1. hexagonal BN, substitutional C impurity at the N site (C_N), at the measured lattice, charge +1, atom: N with 3 B at 1.43 to 1.46 Å, 2.5 Å from the defect: r²SCAN ΔSCF (remark: such values missed their lab check; less sure, as charge may have moved towards the hole) core-level N 1s binding-energy shift (relative to the perfect crystal) 0.63 eV, final-state (screening) part of the N 1s shift (relative to the perfect crystal) -0.33 eV
2. bare (111)-oriented palladium surface, N atom (in C6H18N3Si; bonded to 2 C and Si) of reacted SiH(NMe2)3 (split into C6H18N3Si (on Pd) and H (on Pd)), surface coverage 0.95 nm⁻²: RPBE ΔSCF on r²SCAN+rVV10 geometries (remark: not checked against measurements; other products may be lower) core-level N 1s binding-energy shift (relative to N bonded to 2 C and Si in gaseous SiH(NMe2)3, after adding the adsorbate-free surface's work function) -0.35 eV
3. hydroxylated (001) surface of anatase TiO2 with 4.7 terminal OH groups per nm², N atom (bonded to 2 C and Si) of intact adsorbed SiMe2(NMe2)2, surface coverage 0.78 nm⁻²: r²SCAN ΔSCF on r²SCAN+rVV10 geometries (remark: not checked against measurements; the real surface's full reconstruction is left out; at best metastable, as a reacted form is lower) core-level N 1s binding-energy shift (relative to N bonded to 2 C and Si in gaseous SiMe2(NMe2)2) 0.26 eV, initial-state part of the N 1s shift (relative to N bonded to 2 C and Si in gaseous SiMe2(NMe2)2) 1.19 eV, final-state (screening) part of the N 1s shift (relative to N bonded to 2 C and Si in gaseous SiMe2(NMe2)2) -0.93 eV
4. (0001) surface of β-Si3N4 with OH and NH coverages of 6.0 and 6.0 nm⁻², N atom (in C8H25N4Zr; bonded to 2 C and Zr; accepting an H bond from O; one of 3 alike) of reacted Zr(NMe2)4 (turned into C8H25N4Zr (with H from the slab, on O)), surface coverage 0.67 nm⁻²: PBEsol ΔSCF on r²SCAN+rVV10 geometries (remark: not checked against measurements; the surface is metastable, as it has a lower form; other products may be lower) core-level N 1s binding-energy shift (relative to N bonded to 2 C and Zr in gaseous Zr(NMe2)4) 0.49 eV